DFT results

Calculations on Bi3 F10 Tl1 (space group Fm3̄m) with DFT (r2SCAN) (remark: without LO-TO splitting) yield an ω_max(Γ) of 456 cm^-1. Calculations on Mo3 Se8 W1 (space group P6̄m2) with r²SCAN+rVV10 and r²SCAN yield a wavenumber of the most intense Raman band of 247 cm^-1, a percent area of the most intense Raman band of 46, a differential Raman cross section per unit volume of the strongest line of 2200 ×10⁻⁹ per cm per sr, a Raman efficiency (total) of 4700 ×10⁻⁹ per cm per sr and an average high-frequency dielectric constant ε∞ of 12.59. With DFT (r2SCAN), we obtain for Ni1 P1 Sc1 (space group Pnma) an E_form of -1.28 eV per atom. With DFT (r2SCAN), we obtain for Ho3 Tl5 (space group Cmcm) (remark: 4f levels left out) a bandgap calculated with spin–orbit coupling (SOC) of 0.00 eV. Calculations on Gd3 O12 Y5 (space group P1) with r²SCAN and HSE06 yield a max. polar LO freq. of 617 cm^-1. With DFT (r2SCAN), we obtain for neodymium oxytungstate (space group P2₁2₁2₁) (remark: signs depend on the cell's orientation) a piezoelectric modulus d14 of 0.5 pC/N, a piezoelectric modulus d25 of 11.2 pC/N and a piezoelectric modulus d36 of -2.4 pC/N. Calculations on As1 Ca2 O7 V1 (space group Cm) with DFT (r2SCAN) (remark: without LO-TO splitting) yield an ω_max(Γ) of 937 cm^-1. Calculations on F8 Na5 Tl1 (space group I4̄) with DFT (r2SCAN) yield a calculated direct band gap of 3.88 eV and a bandgap calculated with spin–orbit coupling (SOC) of 3.89 eV.